- Co2ZnSi (Cmmm): PBEsol (remark: doubtful: it relaxed to a cell whose proportions differ from the given one's by over 8%) density of states within about 0.4 eV of the Fermi level 0.513 states/eV per atom
- Cu3S2TaTe2 (Cmm2): r2SCAN longest distance from S to its first shell of neighbours 2.363 Å
- AlGaN2 (P3m1), 2 + 2 superlattice: HSE06 computed band gap 4.09 eV
- Zn2Ge2P3Sb (C2): HSE06 volume 22.0 Å³/atom
- Ag2GeMgSe4 (I-4), +1.6% strain along the [100] axis, no transverse cell relaxation: PET-MAD-S 1.6 (machine-learned potential) lowest optical phonon at the zone centre (negative if imaginary) 25.23 cm⁻¹
- NbW3 (Immm), at a pressure of 4 GPa: HISS computed band gap 0.00 eV
- Ge2ZrTiO8 (Cmm2): HSE06 volume 10.4 Å³/atom
- In4N3Sb (Pm): r2SCAN formation energy 0.16 eV/atom